First-principles data

1. Ta4WC5 (I4/mmm), (001) surface, 11.0 Å film: PBEsol specific surface energy 1.8 J m-2